Calculated properties

When monoclinic USbAsO₆ (space group Cm) is calculated with r²SCAN+D3(BJ), the cell volume per atom is 14.3 A^3/atom. When monoclinic InAlTe₃ (indium aluminum telluride) (space group Cc) is calculated with PET-OMAD-S (machine-learned potential), the G_VRH is 15.08 GPa, the aggregate Young's modulus Y (VRH) is 36.83 GPa, the νH is 0.221, the isotropic aggregate VP is 2.821 km/s, the vt (polycrystal) is 1.688 km/s and the Debye temperature from elastic constants is 173.5 K. We ran HSE06 on a monoclinic Cs₂WO₂F₄(010) slab (space group C2/m) (slab thickness = 12.3 Å) and found that its calculated band gap is 4.17 eV. When hexagonal Ca-La-Rh-In compound CaLaRh₄In₂ (space group P6̄m2) is calculated with PET-OMAD-S (machine-learned potential) (remark: without LO-TO splitting), the highest-frequency Γ mode without LO–TO splitting is 221 cm-1.